{"compound": "NbScMg2O6", "space_group": "No. 146", "system": "phosphorus-for-oxygen substitution (site 1 of 2), substituted fraction x = 1/24", "method": "r²SCAN", "cell spin magnetic moment [Bohr magnetons]": 1, "largest single-site spin moment (m_max) [Bohr magnetons]": 0.438}
{"compound": "AlHf2N", "space_group": "No. 166", "system": "neutral missing hafnium atom, 28-atom supercell, elemental reference states", "method": "TM", "remark": "doubtful: it includes the strain energy of another functional's geometry", "ΔEf [eV]": 3.0}
{"compound": "VHf6Sb2", "space_group": "No. 157", "system": "neutral missing hafnium atom (14-fold site), simulation box of 27 atoms", "method": "r2SCAN+rVV10", "density of states within about 0.4 eV of the Fermi energy [states/eV per atom]": 0.695}
{"compound": "Nb2CSTe", "space_group": "No. 156", "method": "SevenNet-l3i5+D3(BJ) (machine-learned potential)", "lowest zone-center optical phonon frequency (negative if imaginary) [1/cm]": 60.18}
{"compound": "In7Pd2Ca", "space_group": "No. 139", "system": "neutral indium antisite on the palladium site, 30-atom supercell, elemental reference states", "method": "TM", "remark": "doubtful: it includes the strain energy of another functional's geometry", "ΔEf [eV]": 1.6}
{"compound": "Sn6CuAu2Ni3", "space_group": "No. 162", "method": "GGA-PBEsol", "second-order elastic constant C33 [GPa]": 176.6, "second-order elastic constant C44 [GPa]": 62.74, "VRH Poisson's ratio": 0.331, "polycrystalline longitudinal sound velocity [km s⁻¹]": 4.126, "transverse wave speed cT in a polycrystalline solid [km s⁻¹]": 2.074, "θD from elastic constants [K]": 260.9}
{"compound": "KO2Cl", "space_group": "Cmcm", "system": "P substituting for O, 6.25% P", "method": "HSE", "computed E_gap (HOMO-LUMO) [eV]": 2.110, "cell spin magnetic moment [Bohr magnetons]": 1, "largest single-site spin moment (m_max) [Bohr magnetons]": 0.317}
{"compound": "Al2BP3(100) surface", "space_group": "No. 44", "system": "3.6 Å thick", "method": "r2SCAN+D3(BJ)", "electron affinity [eV]": 3.8}
{"compound": "AlGaCu2Sc4", "space_group": "No. 166", "system": "zinc-for-aluminum substitution, substituted fraction x = 1/4", "method": "PET-OMat-S (machine-learned potential)", "ΔE_sub [eV]": 0.2}
{"compound": "VAgF6(100) surface", "space_group": "No. 12", "system": "7.8 Å thick", "method": "HSEsol+SOC", "electron affinity [eV]": 6.4}
{"compound": "MoTa2Si2C5", "space_group": "No. 156", "system": "neutral tantalum antisite on the molybdenum site, simulation box of 40 atoms", "method": "GGA-PBEsol", "density of states within about 0.4 eV of the Fermi energy [states/eV per atom]": 0.417}
{"compound": "TiTa5C5Si", "space_group": "No. 8", "system": "neutral carbon self-interstitial, 36-atom supercell, elemental reference states", "method": "HSE", "remark": "doubtful: it includes the strain energy of another functional's geometry", "ΔEf [eV]": 1.9}
{"compound": "NbTaSr2N2O4", "space_group": "No. 79", "method": "r²SCAN", "formation energy from the elements [eV per atom]": -2.6}
{"compound": "Rh3Mg2Ge2(10-11) surface", "space_group": "No. 166", "system": "10.9 Å thick", "method": "r²SCAN", "average nearest-neighbor distance ⟨dNN⟩ [Å]": 2.507, "distance between the top and bottom atomic planes of the slab [Å]": 9.677, "minimum interatomic distance [Å]": 2.382}
{"compound": "VTi2WC4(11-20) surface", "space_group": "No. 160", "system": "4.5 Å thick", "method": "HSE12s", "computed band-gap energy [eV]": 0.0}
{"compound": "Y6SbP2S3", "space_group": "No. 12", "method": "r2SCAN+SOC", "density of states within about 0.4 eV of the Fermi energy [states/eV per atom]": 0.300}
{"compound": "W2Ta5CN6", "space_group": "No. 156", "method": "GGA-PBEsol", "density of states within about 0.4 eV of the Fermi energy [states/eV per atom]": 0.303}
{"compound": "Au5Sn", "space_group": "R32", "experimental value": "formation enthalpy -34.8 kJ/mol (ζ′, hcp)", "method": "HSE", "formation energy from the elements [eV per atom]": 0.0}
{"compound": "Al2IrLa(11-20) surface", "space_group": "No. 160", "system": "10.9 Å thick", "method": "LDA", "E_vac − EF [eV]": 4.0}
{"compound": "SnNiPdZr", "space_group": "No. 216", "system": "tantalum-for-zirconium substitution, substituted fraction x = 1/8", "method": "r²SCAN", "ΔE_sub [eV]": 1.5}
{"compound": "Nb3Ti4", "space_group": "No. 11", "method": "GGA-PBEsol", "density of states within about 0.4 eV of the Fermi energy [states/eV per atom]": 1.589}
{"compound": "NiCo3Fe4B4", "space_group": "No. 38", "system": "neutral missing boron atom, simulation box of 36 atoms", "method": "BEEF-vdW", "density of states within about 0.4 eV of the Fermi energy [states/eV per atom]": 0.869, "spin polarization around the Fermi energy [%]": -40.36, "cell spin magnetic moment [Bohr magnetons]": 35.15, "largest single-site spin moment (m_max) [Bohr magnetons]": 2.292}
{"compound": "AlHf3N", "space_group": "No. 63", "system": "tantalum-for-hafnium substitution (15-fold site), substituted fraction x = 1/18", "method": "r²SCAN", "ΔE_sub [eV]": 0.6}
{"compound": "CoCr3Te8", "space_group": "No. 12", "system": "2D sheet, 1 monolayer", "method": "HSE", "remark": "doubtful: it includes the strain energy of another functional's geometry", "formation energy from the elements [eV per atom]": -0.3}
{"compound": "ZrHf2Ca3As6", "space_group": "No. 12", "system": "neutral missing calcium atom (site 1 of 2), simulation box of 36 atoms", "method": "GGA-PBEsol", "density of states within about 0.4 eV of the Fermi energy [states/eV per atom]": 0.242}
{"compound": "Bi3AsSe3", "space_group": "No. 11", "system": "tellurium-for-selenium substitution (site 1 of 3), substituted fraction x = 1/12", "method": "HSE", "remark": "doubtful: it includes the strain energy of another functional's geometry", "ΔE_sub [eV]": 0.3}
{"compound": "Ga4Pd3PtSr2", "space_group": "No. 115", "method": "OFR2", "density of states within about 0.4 eV of the Fermi energy [states/eV per atom]": 0.504}
{"compound": "MoSi2-type AlAu2(101) surface", "system": "15.6 Å thick", "experimental value": "bulk AlAu2 (phase not stated): band gap 0 eV (metallic, no gap)", "method": "GGA-PBEsol", "computed band-gap energy [eV]": 0.0}
{"compound": "TaZnF6", "space_group": "No. 71", "method": "GGA-PBEsol", "atomic volume [Å3/atom]": 16}
{"compound": "W2P3", "space_group": "C2/m", "system": "(001) surface, 7.6 Å film", "method": "r2SCAN+D3(BJ)-ATM+SOC", "E_vac − EF [eV]": 4.7}
{"compound": "Al2GaInP4(100) surface", "space_group": "No. 121", "system": "13.9 Å thick", "method": "GGA-PBEsol", "VBM depth below vacuum [eV]": 5.4}
{"compound": "Au5CuSn6", "space_group": "P-31m", "system": "(10-10) surface, 6.4 Å film", "method": "GGA-PBEsol", "surface energy σ [J/m²]": 0.8}